Simulation summary

Q: What does RPBE on rescaled r2SCAN geometries give for decohesion at a (111) layer of selenium atoms substituting for iridium in iridium (space group #225) (3.91 Se per nm² or 1 per 4 primitive cells of the plane, neutral cell, cut between atomic planes 2.22 Å apart) (remark: the same calculation in r2SCAN missed its lab check)?
A: The change in relaxed work of separation per Se atom (bulk-to-surface segregation energy, negative if embrittling) is -2.58 eV and the change in relaxed work of separation ΔW_sep/W_sep,0 relative to the pure crystal is -38.1 %.